Calculations on AlAgSiO4 (I-4, no. 82) with PBEsol yield a formation energy of -2.32 eV atom⁻¹.
With rVV10, we obtain for Cu2N2C2SO (Pm, no. 6) a lowest ω_opt(Γ) (< 0 if imaginary) of 45.94 cm-1.
With SevenNet-l3i5 (machine-learned potential), we obtain for NiPt2Zr (P4/mmm, no. 123) a bulk modulus B_0 of 196 GPa.
With PBEsol, we obtain for Al4ZnRu3 (Pmmm, no. 47) a resistivity ρ at 300 K of 11.6 μΩ·cm.
Calculations on ScRh2Si2 (I4/mmm) with PBEsol (remark: without LO-TO splitting) yield a maximum zone-center phonon frequency (no LO-TO splitting) of 523 cm-1.
Calculations on NiPdV (P-6m2, no. 187) with PBEsol yield a V/N of 12.6 Å³ per atom.
Calculations on LaPdSi (P-6m2) (+2.4% uniaxial strain along [1-100], other dimensions held) with PBEsol yield a N(E) within ~0.2 eV of E_F of 0.830 states/eV per atom, a mean Fermi velocity ⟨v_F⟩ of 3.501 10⁵ m/s, an energy difference ΔE with respect to the unstrained lattice of 5.886 meV atom⁻¹ and a uniaxial tensile stress (negative in compression) of 3.436 GPa.
With HSE06, we obtain for AuAg2RbS2 (C2/m, no. 12) (+1.6% (010) biaxial strain) a calculated direct band gap of 2.961 eV.
Calculations on HgSnS2 (P3m1, no. 156) with GW (G0W0 from HSE06) yield a calculated VBM–CBM gap of 1.16 eV.
With PBEsol, we obtain for CdCa4SrS6 (C2/m, no. 12) an ε(0) of 15.6.
With LDA, we obtain for Nb2W3Ta (Cmm2, no. 35) a N(E) within ~0.2 eV of E_F of 0.717 states/eV per atom.
Calculations on Sn2Zn2GeO8 (C2, no. 5) with PBEsol yield an ε(0) of 12.7.